First-principles data

EI fragmentation Lu(OH)₃ + e⁻ → [OH]⁺ + Lu(OH)₂ + 2e⁻ (gas phase)
functional: PBE0-D3(BJ)//ωB97X-D3(BJ)
remark: not checked against measurements
thermochemical threshold at 0 K: 17.88 eV